Computed values

Lu2AuO2 (I4/mmm) by optB88-vdW → theoretical band gap 0.00 eV
Ga4PN3 (P6_3mc) by LDA → theoretical band gap 0.89 eV
Co2Ga2Ge (P-3m1) by r²SCAN+rVV10 → theoretical band gap 0.00 eV
Rb4AgH5 (R-3m) by r²SCAN-L → theoretical band gap 1.32 eV
AgZn2AlSeS3 (Cm) by DD-RSH-CAM → theoretical band gap 3.47 eV
SrLaPd2Sb2 (P-3m1) by HSE12s → theoretical band gap 0.00 eV
ZrPt2S2Se4 (P3m1) by HISS → theoretical band gap 0.26 eV
Mn7S3Te4 (Imm2) by HISS (remark: not the ground state) → theoretical band gap 1.47 eV
β-cristobalite silica (I-42d), biaxially strained by +1.5% in the (100) plane by DD-RSH-CAM → theoretical band gap 10.99 eV; vs experiment: unstrained SiO2 (amorphous, fused silica): band gap = 8.9 eV
As2SSe2 (R-3m) by HSE06+D3(BJ) → theoretical band gap 0.68 eV; vs experiment: As2SSe2 (amorphous): optical gap = 1.62 eV (298 K, glass; edge at 15% transmission, 0.178 cm thick (absorption about 8 cm-1), optical transmission)
WPt2Al (P4/mmm) by HSE06 → theoretical band gap 0.00 eV
Cu2Sc2STe3 (C2), biaxially strained by +1% in the (100) plane by PBEsol → theoretical band gap 0.00 eV
Ga2B4As3Bi3 (P3m1), lattice parameters set to Ga2B4As3Sb3 values by WC → theoretical band gap 0.00 eV
Zr2CO (P4/mmm) by HISS+SOC → theoretical band gap 0.00 eV
In2AlGaB2N6 (P1), pressurized to 3 GPa by HSE06 → theoretical band gap 2.85 eV
IrPt (R-3m), lattice parameters set to IrRh values by PBEsol → theoretical band gap 0.00 eV